Simulation summary

[hybrid DFT (HSE06)] Sr5Ta3SbO15 [P3m1]: formation energy = -2.90 eV per atom
[PET-MAD-S 1.6 (machine-learned potential)] D019 Ir3Mo, Pb at the Mo position, substitution level 1/6: substitution energy = 2.73 eV